Simulation summary

Compound	Space group	System	Method	Remark	Result
Te on Si's site near the interface of pseudomorphic Si0.75Ge0.25 on Si(001)	-	2.1 Å into the Si0.75Ge0.25 from interface 1, at a site bonded to 4 Si	TASK	one site in one model; includes a wider rearrangement of the stack; the same calculation in HSE06 missed its lab check	spacing of the (q/q−1) and (q+1/q) charge transition levels, U_eff = ε(q/q−1) − ε(q+1/q), at q = +1 0.28 eV
acetic acid adsorbed on fluorinated wurtzite ZnO(0001), with 5.6 bridging F per nm²	-	coverage 0.92 per nm², intact	r2SCAN+rVV10	the slab has an unscreened polarization field; at best metastable, as a reacted form is lower in r2SCAN+rVV10	net atoms-in-molecules (Bader) charge on the adsorbate 0.04 e; E_vac(after adsorption) − E_vac(before adsorption) -0.75 eV
clean monoclinic HfO2(001) surface	-	F atom (bonded to 2 Hf of the surface; F-surface Hf 2.06 to 2.16 Å) of reacted ClF3 (split into ClF (on O) and 2 × F (on Hf)), coverage 0.95 per nm²	r2SCAN+rVV10	the surface is metastable, as it has a lower form; other products may be lower	height above the topmost non-hydrogen atom of the adsorbate-free surface 0.4 Å
a-Si3N4 surface (4.3 NH2 nm⁻², 4.3 NH nm⁻²)	-	band of the rock of CH3 bonded to Si (the highest in wavenumber of 4 such; 3 modes per cell) at the reacting site after the step N-H* + SiMe3(NMe2) → N-SiMe3* + HNMe2, 1.2 nm² cell	r2SCAN+rVV10	such values missed their lab check in r2SCAN+rVV10; one small patch, and a learned potential made the glass; the product may have lower forms	mean harmonic wavenumber weighted by IR intensity 856 cm⁻¹
amorphous phase of In-Ga-Zn-O with 3:2:1 cation stoichiometry	-	In atom (with a share of the trapped electrons; neighbours O at 2.13, 2.14, 2.35, 2.37 and 2.48 Å; nearest metal In at 2.98 Å; 5.54 Å from the defect) at interstitial H (charge -1; as a hydroxyl; nearest metals Ga at 2.5 Å, Ga at 2.6 Å, Ga at 2.6 Å, In at 2.8 Å and In at 2.8 Å)	r²SCAN	a learned potential made the glass; it may ionize in a larger cell; metals trap two of the electrons, and in HSE06 such forms are almost never as stable as charge +1; includes a lasting rearrangement of the glass	sphere-projected s population difference for the same atom (defective minus defect-free) 0.08
amorphous ternary oxide containing gallium and zinc in a mole ratio of 1 to 1	-	Zn atom (neighbours O at 1.96, 1.97, 2.04 and 2.05 Å; nearest metal Zn at 2.65 Å; 3.93 Å from the defect) at an O vacancy (charge +2; the missing O was bonded to 2 Ga and 1 Zn; nearest metals Ga at 3.0 Å, Zn at 3.0 Å, Ga at 3.0 Å, Ga at 3.0 Å and Ga at 3.7 Å)	r2SCAN ΔSCF	not checked against measurements; a learned potential made the glass; includes a lasting rearrangement of the glass; without the cell's charged background, about 0.2 eV higher per unit of positive charge	ΔEB(Zn 2p) with respect to the pristine-film Zn average 0.15 eV
Ru(0001) with 0.25 ML of O in hcp hollows, (2×2)	-	band of the in-plane vibration of H bonded to three Ru (the lower in wavenumber of 2 such; 2 modes per cell) at the reacting site after the step H2 → H* + H* (H2 dissociates at a bond to H), 1.0 nm² cell	PBEsol	not checked against measurements; the product may have lower forms	infrared intensity per cell for polarization perpendicular to the surface 0.6 km/mol
rutile tin(IV) oxide	No. 136	gallium at the tin position, charge +1	r²SCAN	-	minimum principal value of the onsite force-constant tensor Φii of the gallium atom 10.6 eV/Å²; Ga self-force constant in the principal direction of intermediate stiffness 21.6 eV/Å²; maximum principal value of the onsite force-constant tensor Φii of the gallium atom 22.6 eV/Å²
Si	Fd-3m	ordered alloy with Sn on 1 of 16 Si sites, neutral Si15Sn cell of symmetry F-43m	r²SCAN	good to about 1 Å³	(V_alloy − V_host) per Sn atom 12.7 Å^3
interstitial oxygen near the interfaces of a ZrO2/SiO2 bilayer dielectric on Si(001)	-	2.4 Å into the amorphous SiO2 from interface 3, the second interface of SiO2 with ZrO2, bonded to 2 Si at charge 0, bonded to 2 Si at charge -2	HSE06	one site in one model; one charge is only metastable; the defect moves or rebonds away from this site; not converged with the cell's size; this method missed its lab check	ε(0/-1) − E_VBM, Si -0.26 eV; trap level depth Ec − Et for the 0/-1 transition, relative to Ec of silicon 1.38 eV; 0/-1 CTL referenced to the VBM of amorphous ZrO2 3.04 eV; depth of the (0/-1) defect level below the conduction band edge of amorphous ZrO2 2.02 eV; 0/-1 CTL referenced to the VBM of amorphous SiO2 3.56 eV; depth of the (0/-1) defect level below the conduction band edge of amorphous SiO2 3.91 eV
amorphous In-Ga oxide (In:Ga = 1:1)	-	Ga atom (bonded to 4 O at 1.79 to 1.86 Å), defect-free, quenched sample 7	r²SCAN	such values missed their lab check; a learned potential made the glass	C_Q(⁷¹Ga) 18.7 MHz; electric field gradient asymmetry parameter 0.34
MgZn7Se8	F-43m	Cr on Zn's site, an ordered alloy, on the 4b site with 4 Se neighbours at a mean 2.47 Å, with the pure elements as reservoirs	HSE06	a hybrid suits this metal reservoir poorly; not checked against measurements	formation energy with the Fermi level at midgap 0.70 eV; thermodynamically stable charge state at EF = E_VBM + Eg/2 0.00 e; formation energy E_f of the defect with charge +1 for a Fermi level at the top of the valence band 0.23 eV; formation energy E_f of the defect with charge 0 for a Fermi level at the top of the valence band 0.70 eV; formation energy E_f of the defect with charge -1 for a Fermi level at the top of the valence band 2.92 eV
NiSi2	Fm-3m	dissolved Rh, rich limits set by the pure elements or spontaneous vacancies, ignoring other compounds	optB86b-vdW on r2SCAN geometries	the same calculation in r2SCAN missed its lab check; this route is in doubt	activation energy for Ni-vacancy-mediated diffusion at equilibrium under Ni-rich conditions, referenced to the most stable site 6.69 eV; activation energy for Ni-vacancy-mediated diffusion at equilibrium under Si-rich conditions, referenced to the most stable site 4.88 eV
H-passivated Ge(001)-(2×1)	-	reaction GeH3SiH3(g) + H* → SiH3* + GeH4(g) (exchange with a surface group; the molecule's Si atom gives one of its own H atoms to the leaving group, and takes the surface's) at a surface Ge atom, 2.56 nm² cell	ωB97M-V//r2SCAN+rVV10 with a CCSD(T) cluster correction	not checked against measurements	E_ads of the unreacted molecule (negative = bound) -0.50 eV; reaction energy ΔE, separated reactants → separated products -0.33 eV; energy of the adsorbed products relative to the separated reactants, before desorption -0.56 eV; energy needed to release the adsorbed product into the gas phase 0.24 eV
amorphous SiO2 with 4.1 OH per nm²	-	F atom (bonded to Ta; F-Ta 1.87 Å; one of 4 alike) of intact adsorbed TaF5, coverage 0.69 per nm²	PBEsol ΔSCF on r2SCAN+rVV10 geometries	not checked against measurements; one small patch, and a learned potential made the glass; the surface is metastable, as it has a lower form	F 1s chemical shift referenced to gas-phase TaF5, mean of 5 F bonded to Ta -1.64 eV
Ti2AlN	No. 194	MAX-phase structure, in tension along [2-1-10], other stresses relaxed	r²SCAN	past the first instability in r2SCAN	minimum eigenvalue of the acoustic tensor at 20% tensile strain -8.7 GPa; minimum eigenvalue of the acoustic tensor at 22.5% tensile strain -200.8 GPa
V2N (divanadium nitride)	No. 162	gold at the vanadium position	PBEsol on r2SCAN geometries	not checked against measurements	solution energy of Au relative to bulk Au and bulk V 4.43 eV
P42/nmc tetragonal ZrO2, Ca on 6.25% of cation sites, compensating O vacancies on 3.12% of O sites	-	clamped to the polar phase's (001) plane at +2% biaxial strain, in its own lowest orientation, one quasi-random Zr30Ca2O62 cell	PBEsol	the same calculation in r2SCAN+rVV10 missed its lab check; the polar phase is strongly distorted; the tetragonal cell is distorted, and is tetragonal only on average	relative energy with respect to the ferroelectric Pca2_1 film 7.7 meV per formula unit
lone iron adatom on a hexagonal BN monolayer	-	-	transition-state theory on rev-vdW-DF2 with r2SCAN+rVV10's prefactor	the same calculation in r2SCAN+rVV10 missed its lab check on barriers; a closer site of lower spin may have been missed; only a scale, as the barrier is under 3 kT	adatom hop rate per path along the easy diffusion direction at 25 °C 4.8e+11 s⁻¹; adatom hop rate per path along the easy diffusion direction at 100 °C 6.1e+11 s⁻¹; adatom hop rate per path along the easy diffusion direction at 250 °C 8e+11 s⁻¹; adatom hop rate per path along the easy diffusion direction at 400 °C 9.2e+11 s⁻¹
Zn4 cluster adsorbed on clean RuO2(110)	-	lowest form found, unreacted with the surface	r2SCAN+rVV10	this method missed its lab check; the slab's magnetism may be an artefact	energy gain per atom on clustering of isolated adatoms (positive if clustering is favorable) 0.62 eV; single-atom removal energy, referenced to an isolated adatom on the surface 0.91 eV; E_f/atom, referenced to the bulk metal -0.21 eV; average binding energy per atom of the supported cluster, free-atom reference (positive = bound) 1.89 eV; reaction energy for dissociation into adsorbed fragments of 2 and 2 atoms -0.02 eV
As dangling bond with three Ga back bonds close to the interface of HfO2 on (110) GaAs	-	1.2 Å into the GaAs from interface 2, the lower (110) face of GaAs against HfO2, total charge 0, reaction: As• + H2O → As-OH + H	LC-ωPBE	one path at one site in one model; the released atom ends up bonded, not free; an end point may not be fully relaxed; more than one step, with one saddle converged; no saddle lies above both ends; not checked against measurements	transition-state energy, ETS, with the bare neutral dangling bond and H2O in the gas phase as the energy zero 1.90 eV
WSi2(110)/w-AlN(0001)/WSi2(110) heterostructure under short-circuit boundary conditions	-	8 cation planes thick, tetragonal WSi2 strained to fit the film, abrupt single-domain model, polarized from bottom to top, with one N moved from the film's outermost layer into the electrode at the top interface, one per 75 Å², neutral cell	PBEsol with a finer k-mesh on r2SCAN+rVV10 geometries	not checked against measurements; an electrode reconstructed	N transfer energy from the film into the electrode 3.97 eV
bare 4H-SiC(11-20)	-	etch step SF6(g) → 4 F (each on 1 Si) + SF2 (on 1 C) (SF6 breaking its S-F bond), 1.07 nm² cell	transition-state theory on r2SCAN+rVV10	not checked against measurements; a spin crossing wasn't calculated	log10 of the reaction rate per free site (s⁻¹) from the gas at 1 Torr and 25 °C 4.2; log10 of the reaction rate per free site (s⁻¹) from the gas at 1 Torr and 250 °C 3.7; log10 of the reaction rate per free site (s⁻¹) from the gas at 1 Torr and 600 °C 3.6; lg(k/s⁻¹) at 25 °C, reactant already adsorbed 10.0; lg(k/s⁻¹) at 250 °C, reactant already adsorbed 11.2; lg(k/s⁻¹) at 600 °C, reactant already adsorbed 11.9
ZrSiO4	I41/amd	La on Zr's site, charge +1, spin 1, about C1 symmetry, nucleus: O with 1 Si at 1.66 Å and 2 Zr at 2.20 to 2.30 Å, 2.26 Å from the atom with the most spin	r2SCAN on HSE06 geometries	the defect's images may have set the spin's place; in a test radical the isotropic part was over 25% off the all-electron value	¹⁷O isotropic hyperfine coupling constant -32.0 MHz; electron–nuclear dipolar coupling constant T for ¹⁷O (A∥ = A_iso + 2T) -27.2 MHz
Si2CN4 (silicon carbodiimide nitride)	No. 41	interstitial tantalum atom	G0W0 from r2SCAN + r2SCAN relaxation energies	a lower state may be missing; spin-orbit coupling matters here, and is left out; less sure for a partly filled d or f shell; an unsure finite-size correction; the host's gap may be too narrow; not converged with the cell's size; not checked against measurements	(+2/+3) defect level above the top of the valence band 0.94 eV; (+1/+2) defect level above the top of the valence band 2.06 eV
bixbyite yttrium(III) oxide	-	hafnium at the yttrium position adjacent to an oxygen vacancy defect, in its lowest form at each charge	r²SCAN	the supercell may bias an open shell's anisotropy; not checked against measurements	algebraically smallest eigenvalue of Pij, the elastic dipole tensor, in the 0 charge state (positive if the crystal expands) -6.9 eV; middle principal value of the elastic dipole tensor Pij at q = 0 (positive = expands the crystal) -4.6 eV; maximum eigenvalue of the elastic dipole tensor Pij for q = 0 (positive = expansive) -2.1 eV
monoclinic ZrO2	P21/c	Ca on Zr's site next to Cl on O's site, charge -1, on the O site with 3 Zr at 2.05 to 2.16 Å, atom: Ca with 6 O at 2.21 to 2.44 Å and 1 Cl at 2.66 Å, part of the defect	r²SCAN	-	ground-state Bader charge of Ca 1.56 e
amorphous phase of In-Ga-Zn-O with 1:3:2 cation stoichiometry	-	O atom (neighbours Ga at 1.82 Å (which has 4 O), Ga at 1.92 Å (4 O), Zn at 1.99 Å (4 O)), defect-free, quenched sample 5, 1 eV broadening, energy scale calibrated to ZnO's measured peak	r2SCAN with half a core hole	such values missed their lab check; a learned potential made the glass	oxygen K-edge photoabsorption onset (defined by σ reaching 0.25 Mb) 532.49 eV; E_centroid (O K-edge XAS, 528–548 eV) 539.27 eV; energy position of peak 1 of 3 in the O K-edge X-ray absorption near-edge structure 534.5 eV; O K-edge XAS peak position (peak 2 of 3) 538.0 eV; hν at O K-edge XAS peak 3 of 3 541.3 eV
reaction Ni(tmeda)Cl2* → Ni(CH3N(CH2)CH2CH2N(CH3)CH3)Cl2* + H* on Ni/Si-terminated NiSi(111) precovered with 2.6 H per nm²	-	1.54 nm² cell, tmeda: tetramethylethylenediamine	optB88-vdW//rev-vdW-DF2	the same calculation in rev-vdW-DF2 missed its lab check on clean surfaces' barriers; an adsorbed state may be short-lived; only an estimate, as no saddle converged	forward barrier Ea,fwd, referenced to the adsorbed reactant 2.42 eV
a single Co adatom on one layer of pseudomorphic Ru on Mo(110)	-	-	r2SCAN+rVV10	probably depends on the cell's size; the added element's arrangement is assumed	shortest distance to an Ru atom at the transition state of the lowest-barrier hop 2.30 Å; adatom z coordinate at the saddle point of the easiest hop, with the clean surface's topmost atom at z = 0 1.06 Å; Bader partial charge at the lowest-barrier hop's transition state 0.12 e; magnitude of the adatom's Hirshfeld spin moment at the transition state of the lowest-barrier hop 1.98 μ_B
GaP (F-43m) with C replacing 3.12% of the Ga atoms (7.7×10²⁰ cm⁻³)	-	periodic array of neutral dopants, at the undoped r2SCAN lattice, no spin-orbit coupling	TASK on r2SCAN geometries	not checked against measurements	calculated average majority-spin in-gap impurity band energy relative to the VBM 1.59 eV; calculated onset of the in-gap majority-spin impurity band (VBM set to zero) 1.18 eV; calculated energy above Ev of the top of the majority-spin impurity band in the band gap 1.70 eV; electron occupancy of the in-gap impurity band in the majority-spin channel 75 %; projection of the spin-up (majority) in-gap impurity band onto the C atom 20 %; fraction of the majority-spin in-gap impurity band localized on the nearest neighbors of C 36 %
amorphous ternary oxide containing gallium and zinc in a mole ratio of 5 to 1	-	Ga atom (bonded to 4 O; to 5 O without the defect; 3.99 Å from the defect) at an O vacancy (charge +2; the missing O was bonded to 2 Ga and 1 Zn; nearest metals Ga at 1.6 Å, Ga at 2.4 Å, Zn at 2.8 Å, Ga at 3.4 Å and Ga at 3.6 Å)	r²SCAN	not checked against measurements; a learned potential made the glass; without the cell's charged background, about 0.2 eV higher per unit of positive charge; with the core hole its sign may differ	ΔEB(Ga 1s, initial state) with respect to the pristine-film Ga average 0.22 eV; initial-state Ga 1s core-level shift (CLS) from the same atom's binding energy in the pristine structure 0.63 eV